Simulation summary

Q: What does RPA@r2SCAN give for AgScS2 in P3m1, #156?
A: The ΔHf is -1.48 eV/atom.

Q: What does DFT (PBEsol) give for GaAl3N3As in P3m1?
A: The ΔHf is -0.72 eV/atom.

Q: What does r2SCAN meta-GGA give for Bi2Sr2O2S3 in C2/m, #12?
A: The ΔHf is -1.73 eV/atom.

Task: estimate the DFT (PBEsol) result for CrMn2Pd in Fm-3m (remark: doubtful).
Answer: ΔHf 0.12 eV/atom

Task: estimate the MACE-MPA-0 (machine-learned potential) result for Pb3Cd2S3Se2 in R-3m, #166.
Answer: ΔHf -0.52 eV/atom

Q: What does r2SCAN meta-GGA give for Ga2NiCoCa in P42/mmc, #131?
A: The ΔHf is -0.33 eV/atom.

Q: What does PET-OMAD-S (machine-learned potential) give for PbCaK2Br6 in Fm-3m, #225?
A: The ΔHf is -1.63 eV/atom.

Task: estimate the DFT (PBEsol) result for Cd3STe2 in Imm2.
Answer: ΔHf -0.44 eV/atom